Si₂H₆(ads) on the mixed Si–Ti termination of C54-TiSi₂(131) (unit cell edges a < b < c) was studied in rev-vdW-DF2, where its shortest bond from adsorbate Si to surface Ti equals 2.66 Å, its shortest bond from adsorbate Si to surface Si equals 2.90 Å, its shortest bond from adsorbate H to surface Ti equals 1.86 Å, its longest Si-H bond length within the adsorbate equals 1.70 Å and its Si-Si bond length within the adsorbate equals 2.40 Å.